* substitutional F at the O site in low-density amorphous InGaZnO4 (ρ = 4.75 g/cm³), site-averaged: DD-PBE0 (remark: a learned potential made the glass; not checked against measurements; a lower hop is often missed; one hop doesn't show how mobile it is) lowest single-hop barrier (charge +1, F moves to another place) 1.68 eV
* substitutional F on the O site in amorphous In-Zn-O (In:Zn = 1:2), site-averaged: DD-PBE0 (remark: a learned potential made the glass; not checked against measurements; a lower hop is often missed; one hop doesn't show how mobile it is) lowest single-hop barrier (charge +1, F moves to another place) 1.19 eV
* an O vacancy in amorphous In-Sn oxide (In:Sn = 9:1), mean over 4 sites with 3 In + 1 Sn around the O site: HSE06 (remark: a learned potential made the glass; not checked against measurements) lowest single-hop barrier (charge +2, the vacancy moves) 0.72 eV